DFT results

| crystal | symmetry | system | functional | remark | result | measured |
|---|---|---|---|---|---|---|
| tetragonal Cd3S2Se | I4/mmm | - | r2SCAN+rVV10 | - | calculated least direct gap 1.50 eV | - |
| trigonal CuScTe2 | P3m1 | - | hybrid DFT (HSE06) | - | calculated band gap 0.8 eV | - |
| ScTe3 | Cmcm | - | vdW-DF3-opt2 | - | volume 28 Å³/atom | - |
| KTlTi2V2O10 | Pna21 | temperature: 300 | r2SCAN+U | - | share of the heat-carrying phonons' scattering that is by four-phonon collisions at 300 K by the Boltzmann equation in r2SCAN+U 13.7 %; free path beyond which half of the heat is carried at 300 K by the Boltzmann equation in r2SCAN+U 2.6 nm | - |
| hexagonal B6HfMg2 | P6/mmm | - | r2SCAN+rVV10 | - | net moment 0.0 μB/atom | - |
| CaGeN2 | P41212 | - | DFT (r2SCAN) | without LO-TO splitting | top optical phonon 804 cm-1 | - |
| PtSnS | R3 | temperature: 300 | DFT (r2SCAN) | - | lattice thermal conductivity in its best direction at 300 K by the Boltzmann equation in r2SCAN 7.33 W/(m K); mean lattice thermal conductivity with one isotope of each element at 300 K by the Boltzmann equation in r2SCAN 6.06 W/(m K); share of the heat-carrying phonons' scattering that is by four-phonon collisions at 300 K by the Boltzmann equation in r2SCAN 4.4 %; free path beyond which half of the heat is carried at 300 K by the Boltzmann equation in r2SCAN 130.4 nm; lattice thermal conductivity along a at 300 K by the Boltzmann equation in r2SCAN 5.31 W/(m K); lattice thermal conductivity along b at 300 K by the Boltzmann equation in r2SCAN 5.31 W/(m K) | - |
| tetragonal cesium tantalate | P4mm | - | DFT (r2SCAN) | - | bulk modulus 74 GPa | - |
| C54-titanium disilicide(111) | - | - | DFT (r2SCAN) | - | work function 4.5 eV | TiSi2 (Fddd): work function 3.95 eV |
| tetragonal O4PtSn | I4_1md | - | DFT (r2SCAN) | - | bulk modulus 229 GPa | - |
| tetragonal F3MgNZn2 | P4/mmm | - | DFT (r2SCAN) | - | shear modulus 69 GPa; Young's modulus 175 GPa | - |
| Cd3ZnSe4 | P-43m | temperature: 300 | r2SCAN+rVV10 | - | lattice thermal conductivity in its best direction at 300 K by the Boltzmann equation in r2SCAN 4.86 W/(m K); mean lattice thermal conductivity with one isotope of each element at 300 K by the Boltzmann equation in r2SCAN 4.93 W/(m K); share of the heat-carrying phonons' scattering that is by four-phonon collisions in r2SCAN with dispersion forces at 300 K 28 %; free path beyond which half of the heat is carried at 300 K by the Boltzmann equation in r2SCAN 101.8 nm; lattice thermal conductivity along a at 300 K by the Boltzmann equation in r2SCAN 4.86 W/(m K); lattice thermal conductivity along b at 300 K by the Boltzmann equation in r2SCAN 4.86 W/(m K) | - |